According to PBE+D4, Ag2O3 (silver sesquioxide) [Fdd2] has a theoretical smallest direct gap of 0.585 eV.
According to DFT (PBE), the Ge2NiRu (1 0 0) surface [P21] (t_film = 4.8 Å) has a work function of 4.46 eV.
At the PBE+D3(BJ) level, a sheet of Bi2SeTe2 [R-3m] (2-layer) shows an ionization energy of 5.05 eV.
According to DFT (PBE), the L12 Fe3Pd (1 1 1) surface (t_film = 4.3 Å) (remark: doubtful) has a mean distance to the nearest neighbour of 2.567 Å, a distance between the film's outermost nuclei of 2.228 Å and a shortest distance between two atoms of 2.542 Å.
According to r2SCAN+rVV10, a (110) film of Cs2PtBr6 (about 8 Å thick, with F for the outermost Br) has an ionization energy of 6.07 eV.
At the DFT (PBEsol) level, the Mo3TaW (0 1 0) surface [Cm] (t_film = 4.5 Å) shows a surface energy of 3.14 J/m2.
At the MACE-MPA-0 (machine-learned potential) level, a neutral Si-on-Ge antisite (site 1 of 2) in Ge3SiO8 [C2] (24-atom cell, from the pure elements) shows a formation energy of -3.54 eV.
At the DFT (PBEsol) level, a B-on-C substitution in AlC2GaTi4 [P-6m2] (1 of 8 replaced) shows a density of states within about 0.4 eV of the Fermi level of 0.414 states/eV per atom.
At the DFT (PBEsol) level, GaAlP2 [P-4m2] shows a lattice constant a of 3.859 Å and a lattice constant c of 5.450 Å.
According to DFT (PBEsol), BrMg2P [P-6m2] has a volume of 24.2 Å³/atom.
According to DFT (PBE), MgZn7S8 [P3m1] has a formation energy of -0.88 eV/atom.
According to PET-OMAD-S (machine-learned potential), the (010) surface of HfTiSi2 [P21/m] (3.7 Å film) has a surface energy of 2.10 J/m2.